DFT results

- bare W(110) versus amorphous Si₃N₄ with 4.3 NH₂ and 4.3 NH per nm², initial uptake of HfCl4 after the inhibitor butyltrihydroxysilane (100 Pa; a full layer wherever it stays), gas-phase precursor at a pressure of 10 Pa: transition-state theory on rev-vdW-DF2//r²SCAN+rVV10 (no better than guessing on published processes) (remark: this method missed its lab check on sticking probabilities; first steps on ideal surfaces, not a film's selectivity; one patch of a glass that a learned potential made; the limits are for a further step that takes 1 s or no time; the slab has a lower form; this approach missed its lab check on selectivity; uptake on Si3N4 is rough; uptake on W(110) is rough) lower bound on the base-10 logarithm of the uptake rate on W(110) relative to Si₃N₄ at 150 °C -42.3, lower bound on the base-10 logarithm of the uptake rate on W(110) relative to Si₃N₄ at 250 °C -34.1, lower bound on the base-10 logarithm of the uptake rate on W(110) relative to Si₃N₄ at 350 °C -28.6, upper limit of log10 of the uptake rate on W(110) over that on Si₃N₄ at 150 °C -21.8, upper limit of log10 of the uptake rate on W(110) over that on Si₃N₄ at 250 °C -17.6, upper limit of log10 of the uptake rate on W(110) over that on Si₃N₄ at 350 °C -14.7